Computed values

## defect complex of an oxygen vacancy and an added nitrogen atom near the a-HfO2/a-SiO2 heterointerface, z = 2.7 Å into amorphous HfO2, with z = 0 at interface 1
HSE06 results
remark: one site in one model; the defect moves or rebonds away from this site; includes a wider rearrangement of the stack; this method missed its lab check
thermodynamic transition level ε(+4/+3) relative to the valence band maximum of amorphous HfO2: 1.37 eV